First-principles data

r²SCAN gives K₂SnBr₆ (potassium hexabromostannate) in #87 (lattice fixed to that of K₂GeBr₆) (remark: doubtful) a hole mass (harmonic mean over directions) of 1.386 m_e. r²SCAN gives BaTl₂Se₂O₈ in #166 (remark: doubtful) a hole mass (harmonic mean over directions) of 2.515 m_e. HSE06+D3 gives C₁₆H₁₆N₂S₄ in #2 (under an applied pressure of 4 GPa) (remark: doubtful) a hole mass (harmonic mean over directions) of 3.403 m_e. r²SCAN predicts that Bi₂TaPO₈ in #13 has a hole mass (harmonic mean over directions) of 1.210 m_e.